{"formula": "tetragonal indium aluminum antimonide (InAlSb₂)", "sg": "P4̄m2", "case": "temperature: 300", "xc": "HSE06 hybrid DFT", "κL,c (300 K, BTE, HSE06) [W m-1 K-1]": 15.26}
{"formula": "Hg4CdSe5", "sg": "I-4m2", "xc": "r2SCAN meta-GGA", "net magnetization [μ_B/atom]": 0.0}